DFT results

Crystal	Space group	Case	Functional	Result
CrZn$_{4}$Ir$_{4}$	Cm	-	r²SCAN	density of states within about 0.4 eV of the Fermi energy 0.669 states/eV per atom; spin polarisation in the vicinity of the Fermi level 38.95 %; maximum local spin moment 2.745 μ_B
Ru$_{2}$CoAl$_{3}$	P4/nmm	neutral C$_{\mathrm{i}}$ defect, 24-atom supercell	HISS	density of states within about 0.4 eV of the Fermi energy 0.203 states/eV per atom
Pd$_{2}$AuSi$_{4}$	R$\bar{3}$m	Ge$_{\mathrm{Si}}$ defect (7-fold site), 1 in every 28 substituted	LDA	density of states within about 0.4 eV of the Fermi energy 0.315 states/eV per atom
WMoSi$_{3}$C$_{5}$	R3m	Ge$_{\mathrm{C}}$ defect (next to 1 Mo and 3 Si), 1 in every 20 substituted	HSE06	density of states within about 0.4 eV of the Fermi energy 0.285 states/eV per atom
B2 RhAl	Pm-3m	-	WC	density of states within about 0.4 eV of the Fermi energy 0.336 states/eV per atom
AuSn$_{3}$	C2	neutral Au$_{\mathrm{i}}$ defect, 32-atom supercell	HISS	density of states within about 0.4 eV of the Fermi energy 0.348 states/eV per atom
ScRhCoIn	F$\bar{4}$3m	Ga$_{\mathrm{In}}$ defect, 1 in every 8 substituted	PBEsol	density of states within about 0.4 eV of the Fermi energy 0.450 states/eV per atom
Ca2Ir4Ga3Sn	P-4m2	neutral Ir vacancy (site 1 of 3), 30-atom cell	r2SCAN+SOC	density of states within about 0.4 eV of the Fermi energy 0.428 states/eV per atom